Computed values

Crystal, Symmetry, System, Method, Conduction band minimum below the vacuum level [eV]
InS, R3m, "sheet, 1 layer", LDA, 4.76